First-principles data

amorphous Ga-Zn-O with Ga:Zn = 5:1, Ga atom (neighbours O at 1.85, 1.87, 1.91 and 1.94 Å; nearest metal Ga at 2.66 Å; 2.3 Å from the defect) at an O vacancy holding one H (charge 0; as H on metal; the missing O was bonded to 2 Ga and 2 Zn; nearest metals Zn at 1.8 Å, Ga at 1.9 Å, Zn at 2.2 Å, Ga at 2.3 Å and Ga at 3.2 Å) / LAK on r2SCAN geometries (remark: not checked against measurements; a learned potential made the glass; the isotropic part lacks core polarization; this form is never the stable one in HSE06) / isotropic ⁶⁹Ga hyperfine coupling: 389 MHz / principal ⁶⁹Ga hyperfine value (smallest in size): 341 MHz / principal ⁶⁹Ga hyperfine value (middle in size): 346 MHz / principal ⁶⁹Ga hyperfine value (largest in size): 480 MHz
NaCl-type InTe, at the r2SCAN equilibrium geometry / LAK + Boltzmann transport with a constant mean free path (remark: the same calculation in r2SCAN missed its lab check; without dispersion, so weakly bound layers or chains may lie too far apart) / apparent carrier density from the size of the mean Hall coefficient at 295 K: 1.69 ×10²² cm⁻³ / Hall mobility at 295 K per nm of mean free path: 3.01 cm²/(V s)
acid dissociation [CoCl₂(H₂O)₄] ⇌ [CoCl₂(OH)(H₂O)₂]⁻ + H₂O + H⁺ in aqueous solution / PBE0-D3(BJ)/SMD//B3LYP-D4 with 12 explicit outer waters (remark: the same calculation in ωB97M-V/SMD missed its lab check; the method's mean absolute error on like measurements is 2.2 log units) / pKa at 25 °C: 6.5
β-phase Si₃N₄ (10-10) surface with areal densities of 4.5 NH₂/nm² and 4.5 NH/nm², band of the bend of NH bonded to two Si (mixed with the antisymmetric Si-N stretch of NH bonded to two Si; 6 modes per cell), A_cell = 1.3 nm² / r2SCAN+rVV10 (remark: such values missed their lab check in r2SCAN+rVV10) / harmonic wavenumber of the band's lowest mode: 1152 cm-1 / harmonic wavenumber of the band's highest mode: 1170 cm-1